Task: estimate the PBEsol result for Pb2TeSeO6 [Pm] (-3% uniaxial strain along [010], other dimensions held).
Answer: ΔE vs. the undeformed cell 4.883 meV/atom and stress along the uniaxial loading direction (positive for tension) -3.009 GPa

Q: What does PBEsol give for TiSiO4 [C2] (+4.5% uniaxial strain along [001], other dimensions held)?
A: The ΔE vs. the undeformed cell is 9.642 meV/atom and the stress along the uniaxial loading direction (positive for tension) is 4.492 GPa.

Q: What does MACE-MPA-0 (machine-learned potential) give for gamma-Nb4N3 [No. 139] ((001) biaxial strain, ε = +2%)?
A: The ΔE vs. the undeformed cell is 17.40 meV/atom and the mean in-plane stress σ_∥ (positive = tensile) is 10.92 GPa.

Q: What does PBEsol give for NaBiS2 [No. 166] ((0001) biaxial strain, ε = +0.75%)?
A: The ΔE vs. the undeformed cell is 0.664 meV/atom and the mean in-plane stress σ_∥ (positive = tensile) is 0.700 GPa.

Task: estimate the PET-OMAD-S+D3(BJ) (machine-learned potential) result for alpha-quartz SiO2 [P3221] (+2% biaxial strain in the (0001) plane).
Answer: ΔE vs. the undeformed cell 2.457 meV/atom and mean in-plane stress σ_∥ (positive = tensile) 1.573 GPa

Q: What does GFN1-xTB (tight binding) give for Ge5Si3 [No. 156] (uniaxial strain ε = +2.4% along [1-100])?
A: The ΔE vs. the undeformed cell is 4.227 meV/atom and the stress along the uniaxial loading direction (positive for tension) is 2.413 GPa.

Task: estimate the PBEsol result for MgBiVO5 [P21/c] (+2.4% biaxial strain in the (001) plane, other dimensions held).
Answer: ΔE vs. the undeformed cell 7.578 meV/atom and mean in-plane stress σ_∥ (positive = tensile) 3.747 GPa

Task: estimate the rev-vdW-DF2 result for GeS [No. 160] ((0001) biaxial strain, ε = -3%).
Answer: ΔE vs. the undeformed cell 12.13 meV/atom and mean in-plane stress σ_∥ (positive = tensile) -3.055 GPa

Q: What does SevenNet-0 (machine-learned potential) give for Th2S3-type Ti2O3 ((001) biaxial strain, ε = +2%)?
A: The ΔE vs. the undeformed cell is 6.794 meV/atom and the mean in-plane stress σ_∥ (positive = tensile) is 5.708 GPa.

Task: estimate the SevenNet-0 (machine-learned potential) result for ilmenite-type LiTaO3 [No. 148] ([11-20], [0001] shear strain component = +5.4%).
Answer: ΔE vs. the undeformed cell 1.753 meV/atom and shear stress 0.925 GPa

Task: estimate the rev-vdW-DF2 result for Ge4SSeTe2 [No. 6] (biaxially strained by -3% in the (001) plane, cell otherwise fixed).
Answer: ΔE vs. the undeformed cell 15.33 meV/atom and mean in-plane stress σ_∥ (positive = tensile) -3.389 GPa

Task: estimate the PET-OMat-S (machine-learned potential) result for Zr2TaCo2Si3 [Cmc21] (+0.8% biaxial strain in the (001) plane).
Answer: ΔE vs. the undeformed cell 1.910 meV/atom and mean in-plane stress σ_∥ (positive = tensile) 2.597 GPa

Q: What does rigid-ion Morse (force field) give for Ba2SrTi3O9 [No. 65] (biaxially strained by +3% in the (001) plane, cell otherwise fixed)?
A: The ΔE vs. the undeformed cell is 23.14 meV/atom and the mean in-plane stress σ_∥ (positive = tensile) is 9.058 GPa.

Q: What does SevenNet-0 (machine-learned potential) give for NaPO3 [No. 167] ((0001) biaxial strain, ε = +1.5%)?
A: The ΔE vs. the undeformed cell is 1.244 meV/atom and the mean in-plane stress σ_∥ (positive = tensile) is 0.873 GPa.

Task: estimate the EDIP (force field) result for 51R-SiC ((0001) biaxial strain, ε = +1.5%).
Answer: ΔE vs. the undeformed cell 7.251 meV/atom and mean in-plane stress σ_∥ (positive = tensile) 7.333 GPa

Q: What does MACE-MPA-0 (machine-learned potential) give for CoNi3Si8 [No. 221] ((001) biaxial strain, ε = -1.5%)?
A: The ΔE vs. the undeformed cell is 3.700 meV/atom and the mean in-plane stress σ_∥ (positive = tensile) is -3.010 GPa.